{"formula": "monoclinic DyYO₂Te", "sg": "P2₁/c, no. 14", "xc": "r2SCAN meta-GGA", "ρ_calc [g cm⁻³]": 7.07, "energy relative to competing phases [meV atom⁻¹]": 9}
{"formula": "hexagonal CaMgPd", "sg": "P6̄2m, no. 189", "xc": "r2SCAN meta-GGA", "ρ_calc [g cm⁻³]": 4.24, "energy relative to competing phases [meV atom⁻¹]": 9, "cohesive energy [eV/atom]": 3.22, "total density of states (TDOS) at EF [per eV per atom]": 0.35}
{"formula": "orthorhombic Zr₂S", "sg": "Pnnm, no. 58", "xc": "r2SCAN+rVV10", "ρ_calc [g cm⁻³]": 6.41, "energy relative to competing phases [meV atom⁻¹]": -11, "cohesive energy [eV/atom]": 6.30, "total density of states (TDOS) at EF [per eV per atom]": 0.55}
{"formula": "SrHg2", "sg": "P6/mmm", "xc": "r2SCAN meta-GGA", "ρ_calc [g cm⁻³]": 9.45, "energy relative to competing phases [meV atom⁻¹]": -45, "cohesive energy [eV/atom]": 1.47, "total density of states (TDOS) at EF [per eV per atom]": 0.54}
{"formula": "ferruccite (sodium tetrafluoroborate)", "xc": "r2SCAN meta-GGA", "ρ_calc [g cm⁻³]": 2.62, "cohesive energy [eV/atom]": 4.98, "observed": "density = 2.47 g/cm³ (orthorhombic, 293 K)"}
{"formula": "tetragonal lanthanum sulfide chloride (LaSCl)", "sg": "P4/nmm, no. 129", "xc": "r2SCAN+D4", "ρ_calc [g cm⁻³]": 4.21, "energy relative to competing phases [meV atom⁻¹]": 23, "observed": "LaSCl (orthorhombic, α-CeSI type, Pbca): density = 4.16 g/cm³ (X-ray density, X-ray powder diffraction)"}
{"formula": "tetragonal Sc₂Nb₃", "sg": "I4/mmm, no. 139", "xc": "GGA-PBE", "ρ_calc [g cm⁻³]": 6.02, "energy relative to competing phases [meV atom⁻¹]": 207, "cohesive energy [eV/atom]": 5.63, "total density of states (TDOS) at EF [per eV per atom]": 1.54}
{"formula": "La2BeO4", "sg": "P21/c", "xc": "r2SCAN meta-GGA", "ρ_calc [g cm⁻³]": 6.53, "energy relative to competing phases [meV atom⁻¹]": 16, "cohesive energy [eV/atom]": 6.75}
{"formula": "tetragonal Pd₂AuH₂", "sg": "I4/mmm, no. 139", "xc": "r2SCAN meta-GGA", "ρ_calc [g cm⁻³]": 12.65, "energy relative to competing phases [meV atom⁻¹]": 5, "cohesive energy [eV/atom]": 3.35, "total density of states (TDOS) at EF [per eV per atom]": 0.175}
{"formula": "rhombohedral MgAl₂Te₄", "sg": "R3̄m, no. 166", "xc": "r2SCAN+rVV10", "ρ_calc [g cm⁻³]": 4.51, "energy relative to competing phases [meV atom⁻¹]": 33, "cohesive energy [eV/atom]": 3.42}
{"formula": "tetragonal CaBeI₄", "sg": "I4₁/a, no. 88", "xc": "r2SCAN+rVV10", "ρ_calc [g cm⁻³]": 4.63, "energy relative to competing phases [meV atom⁻¹]": 107, "cohesive energy [eV/atom]": 3.13}
{"formula": "trigonal scandium dichloride (ScCl₂)", "sg": "P3̄m1, no. 164", "xc": "r2SCAN+rVV10", "ρ_calc [g cm⁻³]": 2.91, "energy relative to competing phases [meV atom⁻¹]": 47, "cohesive energy [eV/atom]": 4.52, "total density of states (TDOS) at EF [per eV per atom]": 0.58}
{"formula": "trigonal Mg₃CuZn₅", "sg": "P3̄m1, no. 164", "xc": "r2SCAN meta-GGA", "ρ_calc [g cm⁻³]": 5.48, "energy relative to competing phases [meV atom⁻¹]": 1, "cohesive energy [eV/atom]": 2.01, "total density of states (TDOS) at EF [per eV per atom]": 0.23}
{"formula": "Li2MnP2", "sg": "I-42d", "xc": "r2SCAN meta-GGA", "ρ_calc [g cm⁻³]": 2.36, "energy relative to competing phases [meV atom⁻¹]": 196, "cohesive energy [eV/atom]": 3.14, "total density of states (TDOS) at EF [per eV per atom]": 0.23}
{"formula": "orthorhombic Mo₄Rh₃B₄", "sg": "Fmmm, no. 69", "xc": "GGA-PBE", "ρ_calc [g cm⁻³]": 9.15, "energy relative to competing phases [meV atom⁻¹]": 351, "cohesive energy [eV/atom]": 6.21, "total density of states (TDOS) at EF [per eV per atom]": 0.59}
{"formula": "rhombohedral W₂Te₃O₁₅", "sg": "R3̄c, no. 167", "xc": "r2SCAN meta-GGA", "ρ_calc [g cm⁻³]": 6.86, "energy relative to competing phases [meV atom⁻¹]": 17, "cohesive energy [eV/atom]": 4.73}